DFT results

compound; symmetry; case; functional; result
Cd3STe2; Imm2; -2% biaxial strain in the (001) plane; DFT (r2SCAN); "lattice constant a 4.396 Å; lattice constant b 13.20 Å; lattice constant c 6.466 Å; density 5.529 g/cm³; mean distance to the nearest neighbour 2.641 Å; shortest distance from Cd to its first shell of neighbours 2.545 Å"
CsY2TlTe4; P-6m2, #187; -; hybrid DFT (HSE06); "lattice constant a 4.478 Å; lattice constant c 17.11 Å; density 5.733 g/cm³; mean distance to the nearest neighbour 3.236 Å; shortest distance from Tl to its first shell of neighbours 3.504 Å; longest distance from Tl to its first shell of neighbours 3.504 Å"
V2MoO8; C2/m; at 6 GPa; DFT (r2SCAN); "lattice constant a 19.00 Å; lattice constant b 3.679 Å; lattice constant c 3.801 Å; density 4.073 g/cm³; mean distance to the nearest neighbour 1.750 Å; shortest distance from Mo to its first shell of neighbours 1.840 Å"
In3Ga4Sb4As3; R3m, #160; -; DFT (r2SCAN); "lattice constant a 4.332 Å; lattice constant c 74.52 Å; density 5.493 g/cm³; mean distance to the nearest neighbour 2.601 Å; shortest distance from In to its first shell of neighbours 2.632 Å; longest distance from In to its first shell of neighbours 2.825 Å"
Fe5Co6In; Immm; -0.8% biaxial strain in the (001) plane; DFT (PBEsol); "lattice constant a 3.984 Å; lattice constant b 5.706 Å; lattice constant c 12.13 Å; density 9.005 g/cm³; mean distance to the nearest neighbour 2.401 Å; shortest distance from Fe to its first shell of neighbours 2.383 Å"
TaRu2; P6422; -; DFT (r2SCAN); "lattice constant a 4.828 Å; lattice constant c 6.811 Å; density 13.88 g/cm³; mean distance to the nearest neighbour 2.651 Å"
W3Ti2Si2C7; R3m, #160; [0001] axis strained uniaxially by -2%; DFT (r2SCAN); "lattice constant a 3.220 Å; lattice constant c 56.84 Å; density 7.686 g/cm³; mean distance to the nearest neighbour 1.961 Å; shortest distance from Ti to its first shell of neighbours 1.970 Å; longest distance from Ti to its first shell of neighbours 2.122 Å"
Pd3Ni2; C2/c, #15; FM; DFT (r2SCAN); "lattice constant a 4.635 Å; lattice constant b 13.24 Å; lattice constant c 4.671 Å; density 10.78 g/cm³; mean distance to the nearest neighbour 2.578 Å; β of the conventional cell 110.1 °"
Rb2TiBrCl5; I4mm, #107; [110] axis strained uniaxially by +1.5%; hybrid DFT (HSE06); "lattice constant a 7.274 Å; lattice constant c 10.22 Å; density 2.924 g/cm³; mean distance to the nearest neighbour 2.641 Å; shortest distance from Ti to its first shell of neighbours 2.330 Å; longest distance from Ti to its first shell of neighbours 2.529 Å"
Hf3PtS4Te4; P2/m, #10; -; r2SCAN+D3(BJ); "lattice constant a 6.634 Å; lattice constant b 3.748 Å; lattice constant c 12.76 Å; density 7.170 g/cm³; mean distance to the nearest neighbour 2.620 Å; β of the conventional cell 92.30 °"
TiAu6In; C2/m, #12; -; DFT (r2SCAN); "lattice constant a 9.162 Å; lattice constant b 4.130 Å; lattice constant c 8.289 Å; density 15.78 g/cm³; mean distance to the nearest neighbour 2.864 Å; β of the conventional cell 115.6 °"
ordered Sn0.5Ge0.5Se0.5Te0.5; Pm, #6; -3% (001) biaxial strain; r2SCAN+rVV10; "lattice constant a 4.583 Å; lattice constant b 3.980 Å; lattice constant c 11.70 Å; density 6.191 g/cm³; mean distance to the nearest neighbour 2.690 Å; shortest distance from Ge to its first shell of neighbours 2.524 Å"
TaNb2S3Se3; P3m1, #156; -; r2SCAN+D3(BJ); "lattice constant a 3.425 Å; lattice constant c 18.25 Å; density 6.266 g/cm³; mean distance to the nearest neighbour 2.512 Å"
SrPd2GeP; I4mm, #107; -; DFT (r2SCAN); "lattice constant a 4.329 Å; lattice constant c 9.998 Å; density 7.162 g/cm³; mean distance to the nearest neighbour 2.625 Å"
Al2TaC2; C2/c; -; DFT (r2SCAN); "lattice constant a 5.352 Å; lattice constant b 8.698 Å; lattice constant c 5.385 Å; density 7.336 g/cm³; mean distance to the nearest neighbour 2.075 Å; β of the conventional cell 110.7 °"
TiMo3; R-3m, #166; -; DFT (r2SCAN); "lattice constant a 8.819 Å; lattice constant c 2.791 Å; density 8.895 g/cm³; mean distance to the nearest neighbour 2.711 Å; shortest distance from Mo to its first shell of neighbours 2.711 Å; longest distance from Mo to its first shell of neighbours 2.791 Å"